Within RPBE on r2SCAN geometries, Al on Ru's site in amorphous Ru50Zr50 (mean over sites) (remark: not checked against measurements; a learned potential made the glass) is found to have an E_sub with μ_Al and μ_Ru set to the bulk elements of -0.44 eV.

D022 TaNi3 (I4/mmm) was studied in DFT-HSE06 (remark: not checked against measurements), where its G/A (ballistic) across (001) equals 0.459 ×10¹⁵ S/m², its G/A (ballistic) across (100) equals 0.579 ×10¹⁵ S/m², its G/A (ballistic) across (110) equals 0.627 ×10¹⁵ S/m², its G/A (ballistic) across (101) equals 0.557 ×10¹⁵ S/m², its G/A (ballistic) across (111) equals 0.609 ×10¹⁵ S/m² and its mean ballistic G/A, averaged over all planes equals 0.559 ×10¹⁵ S/m².

Ag on Ga's site in wurtzite GaN (P63mc) (net spin 1 μB at charge -1 and 0 μB at charge -2, in a metastable form at charge -1) was studied in HISS (remark: such barriers missed their lab check, and real ones can be far lower), where its classical e⁻ capture barrier (CCD curve crossing, q_initial = -1) equals 0.91 eV, its Marcus barrier for electron capture in charge state -1 equals 1.00 eV and its nonradiative hole capture barrier in the Marcus approximation, charge state -2 before capture equals 1.29 eV.

Within DFT-HSE06, V_O with 2 added H near the a-SiO2/a-InGaZnO4 interface (5.6 Å into the amorphous SiO2 from interface 1) (remark: one site in one model) is found to have a total spin magnetization in charge state 0 of 0.00 μB.

Within ωB97M-V//r2SCAN+rVV10, the reaction N-H* + Hf(NMe2)4 → N-Hf(NMe2)3* + HNMe2 (first ligand exchange) on AlN(10-10), with one NH2 on each top Al and one H on each top N (0.93 nm² cell) (remark: r2SCAN+rVV10 missed its lab check on barriers; a higher saddle may lie on the way; crowded by its periodic images) is found to have an energy barrier measured from the adsorbed state of 0.69 eV, a transition state energy with respect to the isolated reactants of -0.48 eV, a reverse reaction barrier relative to the adsorbed product state of 0.98 eV and an overall energy barrier including desorption (largest rise from any state to a later one) of 0.69 eV.

Within r2SCAN+rVV10, charge-compensated La/Si co-doped polar orthorhombic HfO2 (Pca2_1) with La on 6.25% and Si on 3.12% of cation sites and vacancies on 1.56% of O sites (stress-free, one quasi-random Hf29La2SiO63 cell, single domain, axis 1 the long one and 3 along the polarization as counted from fluorite) (remark: not checked against measurements; a more distorted form of the stress-free polar phase is lower) is found to have an elastic stiffness constant C11 of 341 GPa, an elastic stiffness constant C22 of 380 GPa, an elastic stiffness constant C33 of 379 GPa, an elastic stiffness constant C23 of 135 GPa, an elastic stiffness constant C13 of 120 GPa and an elastic stiffness constant C12 of 141 GPa.

Within scalar-relativistic Hartree-Fock, a two-atom system of uncharged B and Ti in free space (lowest electronic state found, head-on collision, by centre-of-mass energy) (remark: not checked against measurements) is found to have a distance of closest approach at 3000 eV of 0.1827 Å.

The Al_La-V_O associate in hexagonal La2O3 (in its lowest form at each charge) was studied in DD-r2SCAN (remark: the supercell may bias an open shell's anisotropy; not checked against measurements), where its lowest principal value of the defect elastic dipole, q = +1, Fermi energy at the valence-band maximum (expansion positive) equals -11.7 eV, its intermediate principal value of the elastic dipole tensor (positive = expansive) for charge state +1, Fermi level at the VBM equals -7.8 eV and its highest elastic dipole principal value for the defect with charge +1, Fermi level at the top of the valence band (expansion positive) equals 2.4 eV.

Within rev-vdW-DF2, the reaction Ni(iPr-amd)* → Ni* + iPr-amd* on Ni/Si-terminated NiSi(111) (iPr-amd: N,N'-diisopropylacetamidinate) (remark: this method missed its lab check; DFT didn't follow the whole path) is found to have an intrinsic activation energy of the surface step, from the adsorbed reactant of 1.21 eV.

the surface reaction hfac(ads) + NH3(ads) → Hhfac(ads) + NH2(ads) on Rh(211) (Hhfac: hexafluoroacetylacetone (enol), hfac: hexafluoroacetylacetonate) was studied in harmonic transition-state theory on RPBE//rev-vdW-DF2, where its log10 of the reverse reaction rate per site in s⁻¹ at unit coverages and 300 °C equals 0.7.

BF3* on Mo(111) was studied in detailed balance with unit sticking on RPBE//rev-vdW-DF2 (remark: the same calculation in rev-vdW-DF2 missed its lab check on binding energies), where its log10(k_d/s⁻¹) for desorption at 200 °C equals 11.0, its log10(k_d/s⁻¹) for desorption at 300 °C equals 11.9 and its log10(k_d/s⁻¹) for desorption at 400 °C equals 12.4.

the transition state for inward diffusion of H at NiAl(110) with mixed Al/Ni termination (the most weakly bound atom of an adsorbed layer of 10.0 H atoms/nm² (7 per cell), with the others left on the surface, between its most stable site on the surface and that up to 2.15 Å deep) was studied in rev-vdW-DF2, where its H height above the topmost atoms of the clean surface equals -1.22 Å, its minimum H–Ni interatomic distance equals 1.58 Å, its minimum H–Al interatomic distance equals 1.78 Å, its distance from H to its nearest H neighbor in the adlayer equals 2.56 Å and its partial charge on H from Bader analysis equals -0.60 e.

Within r2SCAN+rVV10//rev-vdW-DF2, the reaction acac* → CH3C(CH)O* + CH3CO* on Ir(111) (acac: acetylacetonate) (remark: the same calculation in rev-vdW-DF2 missed its lab check) is found to have an intrinsic activation energy of the surface step, from the adsorbed reactant of 0.41 eV.

Within optB88-vdW//r2SCAN+rVV10, the reaction CF3COOH → O2CCF3* + H* (opening one of the surface's Si-O bonds) on methylated amorphous SiO2 with 2.8 × 10¹⁴ Si-CH3/cm² and 1.4 × 10¹⁴ OH/cm² (SiOCH model) (1.45 nm² cell) (remark: r2SCAN+rVV10 missed its lab check on barriers; one patch of a glass that a learned potential made; the slab may have a lower form) is found to have a reaction barrier from the adsorbed state of 1.54 eV and a TS energy relative to separated reactants of 0.66 eV.

Within rev-vdW-DF2, RuO on N-precovered Ru(0001) (5.9 N/nm²) (1.02 nm² cell) is found to have a shortest bond from adsorbate Ru to surface Ru of 2.69 Å and a d(Ru–O) in the adsorbate of 1.68 Å.

gaseous MoCpH(CO)3⁺ (doublet, cation of: tricarbonyl(cyclopentadienyl)hydridomolybdenum) was studied in ωB97X-D3(BJ), where its stockholder (Hirshfeld) charge on Mo equals 0.43 e, its Hirshfeld charge on the Cp ligand equals 0.31 e, its Hirshfeld partial charge on the terminal hydrogen bound to the central molybdenum equals -0.06 e, its algebraically smallest Hirshfeld charge of an individual carbon monoxide ligand equals 0.09 e, its maximum Hirshfeld ligand charge q_max(CO) equals 0.11 e and its spin population (Hirshfeld) of the molybdenum atom equals 0.70.

Within transition-state theory on rev-vdW-DF2//r2SCAN+rVV10, the reaction Ru(dmbd)(CO)3 → Ru(dmbd)(CO)2* + CO* (Ru(dmbd)(CO)3 = tricarbonyl(2,3-dimethylbutadiene)ruthenium) at a full inhibitor layer of butanethiol (bound by BuSH → C4H9S* + ½ H2; 6.1 per nm²) on clean Cu(111) surface (1.48 nm² cell, gas at 10 Pa) (remark: not checked against measurements; a surface atom is drawn up, over an unknown barrier; from a constrained structure, not a true saddle; with estimated vibrations) is found to have an Arrhenius activation energy E_a with the adsorbed state as initial state, T = 250 °C of 4.75 eV, a log10(k/s⁻¹) from the adsorbed state at 250 °C of -34.7 and a log10 of the reaction probability per impingement at T = 250 °C of -50.6.

The reaction HF(g) → HF(surface, split or whole) on initially bare Si0.5Ge0.5(100), with buckled dimers (p(2×2)), after adsorbing 1.6 HF per nm² (1.23 nm² cell) was studied in r2SCAN+rVV10 (remark: this method missed its lab check on metals; one random arrangement of the alloy), where its avg. reaction energy, zero to current coverage equals -2.69 eV and its mean reaction energy between 0.8 nm⁻² and this coverage equals -2.76 eV.

Within HSE06 on r2SCAN geometries, an In atom (bonded to 6 O; 3.70 Å from the defect) at interstitial H (charge -1; as a hydroxyl; nearest metals Ga at 2.4 Å, Zn at 2.4 Å, Ga at 2.6 Å, In at 2.8 Å and Zn at 2.9 Å) in a-InGaZnO (In:Ga:Zn = 2:2:1) (remark: such values missed their lab check, which had only other elements; a learned potential made the glass; it may ionize in a larger cell; metals trap two of the electrons, and in HSE06 such forms are almost never as stable as charge +1; the sign means little, as η is near 1) is found to have a ¹¹⁵In nuclear quadrupole coupling constant (C_Q) of -293 MHz.

Within DFT-r2SCAN, an O atom (bonded to 3 In and 1 Ga; 3.30 Å from the defect) at interstitial H (charge -1; as a hydroxyl; nearest metals Ga at 2.5 Å, Ga at 2.6 Å, In at 2.7 Å, In at 2.7 Å and In at 2.8 Å) in a-InGaZnO (In:Ga:Zn = 2:1:1) (remark: not checked against measurements; a learned potential made the glass; metals trap two of the electrons, and in HSE06 such forms are almost never as stable as charge +1; includes a lasting rearrangement of the glass; without the cell's charged background, about 0.2 eV higher per unit of positive charge; with the core hole its sign may differ) is found to have an initial-state chemical shift of the O 1s binding energy from its mean in the defect-free film of 0.71 eV and an O 1s binding energy shift in the initial-state approximation, relative to the same atom without the defect of 0.11 eV.

the removal of one hydrogen atom from a free CH2FCH=CH2 molecule to leave CHFCHCH2 (parent molecule: 3-fluoropropene) was studied in ωB97M-V//ωB97X-D3(BJ) (remark: not checked against measurements), where its ΔE_diss(0 K) equals 3.53 eV.

Within HSE06 on r2SCAN geometries, an In atom (bonded to 6 O; 2.70 Å from the defect) at interstitial H (charge +1; as a hydroxyl; nearest metals Zn at 2.4 Å, In at 2.4 Å, In at 2.7 Å, In at 2.8 Å and In at 3.0 Å) in a-InGaZnO (In:Ga:Zn = 4:2:3) (remark: such values missed their lab check, which had only other elements; a learned potential made the glass; the sign means little, as η is near 1) is found to have a ¹¹⁵In nuclear quadrupole coupling constant (C_Q) of -208 MHz.

Within PBEsol + Boltzmann transport with a constant mean free path, trigonal PtBi2 (P31m, trigonal) (r2SCAN structure) (remark: not checked against measurements; without dispersion, so weakly bound layers or chains may lie too far apart) is found to have an orbital MR (B ⊥ I, Bλ = 100 T nm, three-axis average) of 4.2 %, an orbital MR (B ⊥ I, Bλ = 1000 T nm, three-axis average) of 81 %, a longitudinal orbital MR ratio [ρ(B) − ρ(0)]/ρ(0) at Bℓ = 100 T nm, three-axis mean of 1.7 % and a longitudinal orbital MR ratio [ρ(B) − ρ(0)]/ρ(0) at Bℓ = 1000 T nm, three-axis mean of 34 %.

An O atom (neighbours Ga at 1.82 Å (which has 4 O), Ga at 1.86 Å (5 O), In at 2.25 Å (6 O)) in a-InGaZnO (In:Ga:Zn = 1:3:2) (defect-free, quenched sample 1, 1 eV broadening, energy scale calibrated to ZnO's measured peak) was studied in r2SCAN with half a core hole (remark: not checked against measurements; a learned potential made the glass), where its O K-edge XANES peak height (absolute cross section, peak 1 of 4) equals 1.10 Mb, its maximum cross-section σ_max of O K-edge absorption peak 2 of 4 equals 1.18 Mb, its absolute height of the 3rd of 4 oxygen K-edge absorption peaks equals 0.79 Mb and its O K-edge XAS intensity at the top of peak 4 of 4 (as a cross section) equals 0.41 Mb.

A Si atom (in Cl4H2NSi2; bonded to 3 Cl and Si) of the adsorbed product of the step N-Si(SiCl3)Cl2* + NH3 → N-Si(SiCl3)Cl(NH2)* + HCl (earlier: Si2Cl6 binds at N-H and loses Cl as HCl; SiCl3 = trichlorosilyl) on β-Si3N4(0001) (6.0 NH2/nm², 6.0 NH/nm²) (coverage 0.67 per nm²) was studied in HSE06 ΔSCF on r2SCAN+rVV10 geometries (remark: its lab check passed, but had no case like this; the product may have lower forms), where its Si 2p3/2 core ionization energy (relative to the vacuum level of the surface with no adsorbate, calibrated using one experimental peak) equals 107.08 eV and its ΔE_B(Si 2p3/2) relative to the substrate line equals 2.41 eV.

Re_Ni in NiSi2 (Fm-3m, cubic) was studied in DFT-r2SCAN (remark: not checked against measurements), where its elastic dipole P, with P_ij = P δ_ij (positive for expansion of the host) equals 5.5 eV.

the aqueous conversion of [Cu(NH3)3(H2O)2]²⁺ (square pyramidal, doublet) to [Cu(NH3)3(H2O)]²⁺ (square planar, doublet) (balanced by liquid water) was studied in r2SCAN-D4/SMD//B3LYP-D4 with no outer waters (remark: not checked against measurements), where its standard Gibbs free energy change at 25 °C equals 8.9 kJ mol⁻¹.

Within HISS, V_O in a-In-Zn-O (In:Zn = 1:3) (mean over samples, Fermi level at the conduction band minimum, against ½O2) (remark: a learned potential made the glass; not checked against measurements) is found to have an E_form,min + E_mig (long-range), charge +2 of 4.16 eV.

Si_i in zinc-blende ZnSe was studied in DFT-r2SCAN, where its Q_Bader(Si), q = +2 equals 0.62 e, its Q_Bader(Si), q = +1 equals 0.52 e, its Q_Bader(Si), q = 0 equals 0.64 e and its Q_Bader(Si), q = -1 equals 0.24 e.

Within ωB97M-V/C-PCM//B3LYP-D4, hydrolytic cleavage of the gallium–arsenic bond of the GaAs model compound GaCl2(H2O)-AsH2 by H2O in an aqueous medium (3 further explicit waters, in pure water, hydrolysis) (remark: this method missed its lab check; includes the metal's uptake of water; the metal may hold too few waters) is found to have a Gibbs free energy of the reactant complex relative to the separated reactants at 25 °C of -7.3 kJ mol⁻¹, a G_rel of the first TS (H transfer) at 25 °C, referenced to the free reactants of 70.8 kJ mol⁻¹, a Gibbs free energy of the intermediate (bond intact, no new ligand other than water on the metal) relative to the separated reactants at 25 °C of 52.0 kJ mol⁻¹, a free energy of the second transition state (Ga–As bond breaking) relative to the isolated reactants at 25 °C of 53.8 kJ mol⁻¹ and a G(product complex) − G(separated reactants) at 25 °C of 6.1 kJ mol⁻¹.

An O atom (of a hydroxyl; neighbours Zn at 2.03 Å (which has 3 O), Zn at 2.08 Å (5 O), Zn at 2.09 Å (4 O), Zn at 2.20 Å (5 O); H at 1.059 Å; 1.06 Å from the defect) at interstitial H (charge -1; as a hydroxyl; nearest metals Zn at 2.3 Å, Zn at 2.4 Å, Zn at 2.5 Å, In at 2.5 Å and Zn at 2.7 Å) in amorphous In-Ga-Zn oxide (In:Ga:Zn = 2:1:3) was studied in DFT-r2SCAN (remark: such values missed their lab check; a learned potential made the glass; it may ionize in a larger cell; metals trap two of the electrons, and in HSE06 such forms are almost never as stable as charge +1; includes a lasting rearrangement of the glass), where its ¹⁷O QCC (C_Q) equals 1.35 MHz and its EFG asymmetry parameter η equals 0.81.

the aqueous [VOCl2(H2O)3]⁺/[VOCl2(H2O)3] redox couple was studied in r2SCAN-D4/SMD//B3LYP-D4 with 12 explicit outer waters (remark: the method's mean absolute error on like measurements is 0.30 V), where its E°_red (vs. SHE) equals 1.07 V.